Calculated properties

Q: What does DFT (r2SCAN) give for monoclinic ScO(OH)·H$_2$O (space group P2$_1$)?
A: The magnetization M is 0.0 Bohr magnetons per atom.